A neutral Si interstitial in Ge₃Si (P-1, triclinic) (32-atom supercell, Ge-rich conditions) was studied in GGA-PBE, where its formation energy equals 3.12 eV.
Within GGA-PBE, a (10-11)-oriented Ag surface (R-3m, rhombohedral) (12.3 Å thick) is found to have a density of states within about 0.2 eV of the Fermi level of 0.267 states/eV per atom.
Within SCAN, a neutral Ge vacancy (site 2 of 4) in Ge₂SSe₃Sn₂ (Pm, monoclinic) (calculated in a cell of 32 atoms) is found to have a calculated widest gap near the Fermi level of 0.949 eV and a calculated gap between filled and empty levels of 0.084 eV.
a (11-20)-oriented GePt₂SiTi₂ surface (R3m, rhombohedral) (6.2 Å thick) was studied in GGA-PBEsol, where its surface energy equals 2.23 J/m².